Calculated properties

DFT (PBEsol) predicts that the (010) surface of RuBiAs in P21/c (9.7 Å film) has a surface energy of 1.05 J/m2.
DFT (r2SCAN) predicts that Hf6GaSb2 in P-62m has a lattice constant a of 7.509 Å and a lattice constant c of 3.888 Å.
DFT (PBEsol) gives Sn substituting for Y in YB6 in Pm-3m (1 in 8) a density of states within about 0.4 eV of the Fermi level of 0.126 states/eV per atom.
DFT (r2SCAN) gives tetragonal AlFeGe in P42/mmc, #131 a lattice constant a of 4.017 Å and a lattice constant c of 5.361 Å.
DFT (r2SCAN) predicts that the (110) surface of MnO2 in I4/m (6.9 Å film) (remark: not the ground state) has a surface energy of 0.92 J/m2.
MACE-MPA-0 (machine-learned potential) gives a (100)-oriented monoclinic Mo8WNb2 surface in C2/m, #12 (7.8 Å slab) a surface energy of 2.96 J/m2.
r2SCAN+D3(BJ) gives the neutral point defect H_i in trigonal VNbI6 in P-31m, #162 (24-atom supercell, elemental reference states) (remark: doubtful) a formation energy of 2.10 eV.
DFT (PBEsol) predicts that orthorhombic Cu2GeS2Se in Imm2, #44 has a volume of 18.9 Å³/atom.
DFT-LDA predicts that a neutral Zn-on-Ta antisite in TaCu2Zn3 in P4/mmm (24-atom cell, from the pure elements) (remark: doubtful: it includes the strain energy of another functional's geometry) has a formation energy of 0.66 eV.
PET-OMat-S (machine-learned potential) gives trigonal Al6Cu2AgNi in P3m1, #156 a shear modulus (Hill average) of 51.82 GPa, a Young's modulus (Hill average) of 133.5 GPa, an elastic constant C11 of 174.0 GPa, an elastic constant C12 of 81.52 GPa, an elastic constant C13 of 53.77 GPa and an elastic constant C33 of 221.3 GPa.
DFT-LDA predicts that a thin (101)-oriented layer of Au4Fe (parent-cubic {551} orientation, thickness of about 8 Å, with replacement of the outermost gold by silver) has a magnetic moment of 0.60 μB/atom.
hybrid DFT (HSE06) predicts that the (11-20) surface of Cd3ZnS3Te in P3m1 (10.3 Å film) has an electron affinity of 3.76 eV.
DFT (PBEsol) gives the point defect Pb_Tl (site 2 of 2) in orthorhombic TlAuSb in Pna21, #33 (on 1 of 8 sublattice sites) a density of states within about 0.4 eV of the Fermi level of 0.338 states/eV per atom.
hybrid DFT (HSE06) gives the point defect Bi_Sc (site 2 of 2) in monoclinic Sc6SiSe3S2 in C2/m, #12 (on 1 of 18 sublattice sites) (remark: doubtful: it includes the strain energy of another functional's geometry) a substitution energy of 4.38 eV.
hybrid DFT (HSE06) predicts that tetragonal Au3Mn in I4/mmm, #139 has a magnetic moment of 1.15 μB/atom.
HSEsol+SOC gives a (100)-oriented orthorhombic ordered Ga0.5Al0.5Sb surface in Pmn21, #31 (13.0 Å slab) an ionization potential of 4.96 eV.
TPSS predicts that orthorhombic AgRbH2Br4 in I222, #23 (remark: doubtful) has a hole mass (harmonic mean over directions) of 2.208 m_e.
DFT (r2SCAN) predicts that F substituting for O (site 5 of 5) in H2CuSeO5 in P-1 (1 in 20) has a net spin moment of the cell of 3 μB and a largest spin moment on one atom of 0.737 μB.
DFT (r2SCAN) predicts that Y4AlCl5 in P-1 has a lattice constant a of 3.840 Å, a lattice constant b of 8.314 Å and a lattice constant c of 9.114 Å.
hybrid DFT (HSE06) predicts that a (110)-oriented tetragonal Ni2PdPtFe6 surface in P4mm, #99 (7.5 Å slab) (remark: doubtful: it includes the strain energy of another functional's geometry) has a surface energy of 1.95 J/m2.
optB88-vdW gives a (001)-oriented monoclinic CuRbTe3 surface in C2/c, #15 (3.8 Å slab) an electron affinity of 4.03 eV.
HISS predicts that a (001)-oriented monoclinic GaScO3 surface in C2/c, #15 (7.9 Å slab) has a calculated smallest direct gap of 5.618 eV.
DFT (r2SCAN) gives a (110)-oriented cubic InZnPtZr surface in F-43m, #216 (9.3 Å slab) a surface energy of 1.05 J/m2.
DFT (r2SCAN) predicts that hexagonal SnInSb in P63mc, #186 (remark: without LO-TO splitting) has a highest zone-center phonon of 136 cm-1.
hybrid DFT (HSE06) gives a (10-10)-oriented hexagonal Bi2RhMg6 surface in P-62m, #189 (21.1 Å slab) (remark: doubtful: it includes the strain energy of another functional's geometry) a surface energy of 0.44 J/m2.
DFT (r2SCAN) predicts that the point defect Ga_V in cubic Pt3V in Pm-3m, #221 (on 1 of 8 sublattice sites) has a density of states within about 0.4 eV of the Fermi level of 0.823 states/eV per atom, a spin polarisation near the Fermi level of 56.13 %, a net spin moment of the cell of 8.631 μB and a largest spin moment on one atom of 1.754 μB.
r2SCAN+SOC predicts that orthorhombic ordered Sc7Hf0.5Ti0.5 in Amm2, #38 has a density of states within about 0.4 eV of the Fermi level of 1.547 states/eV per atom.
hybrid DFT (HSE06) gives a (010)-oriented monoclinic Hf2N2O surface in P21/m, #11 (5.1 Å slab) a mean distance to the nearest neighbour of 2.037 Å, a distance between the film's outermost nuclei of 4.046 Å and a shortest distance between two atoms of 1.895 Å.
r2SCAN+rVV10 gives Au substituting for Nb in Nb3In in Pm-3n (1 in 24) a substitution energy of -0.45 eV.
DFT (PBEsol) gives a thin (0001)-oriented layer of Sn2V (about 7 Å thick, with lead in place of the outermost tin) a mean distance to the nearest neighbour of 2.854 Å, a height between the outermost atoms of 5.612 Å and a distance from a replaced site to the nearest atom of the rest of the film of 3.039 Å.
DFT (PBEsol) gives Ba substituting for Sr in SrAuSi in P-3m1 (1 in 18) a density of states within about 0.4 eV of the Fermi level of 0.633 states/eV per atom.
BEEF-vdW gives monoclinic MnSbTe in P21/c, #14 a density of states within about 0.4 eV of the Fermi level of 0.631 states/eV per atom, a spin polarisation near the Fermi level of -58.60 % and a largest spin moment on one atom of 1.672 μB.